Simulation summary

* subsurface C_i in Ti(0001), 1.9 C atoms/nm², most stable site up to 2.15 Å deep: rev-vdW-DF2 (remark: this method missed its lab check on pure metals; magnetic, but relaxed without spin) ΔE_abs of C vs. gas-phase CH₄ − 2 H₂ (negative = exothermic) -0.34 eV, energy relative to adsorbed C -0.73 eV